First-principles data

Within optB88-vdW, Sn3Ge3S2Se2Te2 [Cm, monoclinic] (remark: doubtful: the cell and its end members may not have kept one structure) is found to have an energy of mixing ΔE_mix (reference states: Ge3SSeTe and Sn3SSeTe, both in space group Cm) of 14.70 meV atom⁻¹.

Within optB88-vdW, SnGe2SSeTe [Cm, monoclinic] is found to have an energy of mixing ΔE_mix (reference states: Ge3SSeTe and Sn3SSeTe, both in space group Cm) of 14.41 meV atom⁻¹.

Sn5GeS2Se2Te2 [Cm, monoclinic] was studied in optB88-vdW (remark: doubtful: the cell and its end members may not have kept one structure), where its energy of mixing ΔE_mix (reference states: Ge3SSeTe and Sn3SSeTe, both in space group Cm) equals 11.76 meV atom⁻¹.